DFT results

Task: estimate the DFT-PBEsol result for C substituting for Si at the coincidence interface of tetragonal MoSi2(110) with β-Si3N4(0001) (one solute atom per 0.53 nm², matched at 3:1 surface cells, rotated by 29.9°, Si3N4 strained by 3.1% and 2.8%) (remark: the same calculation in r2SCAN missed its lab check; an idealized interface, with no sites tried inside the Si3N4; the fracture surfaces are metastable).
Answer: Rice-Wang ΔW_sep per solute, solute retained on the cleaved MoSi₂ surface (< 0 embrittling) 0.49 eV

Task: estimate the DFT-PBEsol result for P segregant at the N-terminated Cu(111)/WC-type TaN(0001) coincidence interface (area per solute 0.66 nm², supercell with 4:3 surface cells, rotation angle 30°, in-plane strains in TaN of -0.6% and -0.6%) (remark: the same calculation in r2SCAN missed its lab check; an idealized interface, with no sites tried inside the TaN; the fracture surfaces are metastable).
Answer: change in Griffith work of interfacial separation per solute atom (Rice-Wang, negative if embrittling), solute on the copper fracture surface -0.40 eV